Simulation summary

When the (11-20) surface plane of NbMoN2 [P63/mmc, hexagonal] (7.2 Å film) is calculated with r²SCAN, the surface energy is 2.8 J/m².
We ran rigid-ion Morse (force field) on the (100) surface plane of MgTiO3 [P-1, triclinic] (15.1 Å film) and found that its surface energy is 0.8 J/m².
We ran PBEsol on the (10-10) surface plane of Y3RhGa3Si2 [P-62m, hexagonal] (17.7 Å film) and found that its surface energy is 1.4 J/m².
When the (110) surface plane of Ta3WMo2 [P4/mmm, tetragonal] (9.0 Å film) is calculated with EAM (force field), the surface energy is 2.2 J/m².
We ran r²SCAN on the (010) surface plane of Ti2HgBr4 [C2/m, monoclinic] (8.6 Å film) and found that its surface energy is 0.3 J/m².
When the (010) surface plane of La5IrGa2 [Pbam, orthorhombic] (6.0 Å film) is calculated with PBEsol, the surface energy is 0.9 J/m².
We ran PBEsol on the (110) surface plane of Ta4MoCr [P4/mmm, tetragonal] (4.5 Å film) and found that its surface energy is 2.8 J/m².
When the (100) surface plane of FeIr8 [I4/mmm, tetragonal] (8.1 Å film) is calculated with r²SCAN (remark: doubtful), the surface energy is 3.1 J/m².
We ran SCAN+rVV10 on the (001) surface plane of ZrAg4 [Immm, orthorhombic] (14.5 Å film) (remark: doubtful: it includes the strain energy of another functional's geometry) and found that its surface energy is 1.2 J/m².
When the (001) surface plane of Sr2ZnO3 [C2/c, monoclinic] (17.7 Å film) is calculated with LDA (remark: doubtful: it includes the strain energy of another functional's geometry), the surface energy is 1.1 J/m².
When the (001) surface of Ti8In [I4/mmm] (7.8 Å film) is calculated with r²SCAN, the surface energy is 1.8 J/m².
We ran PBEsol on the (100) surface plane of Pu2Ni2Sn [P4/mbm, tetragonal] (10.6 Å film) (remark: not the ground state) and found that its surface energy is 1.5 J/m².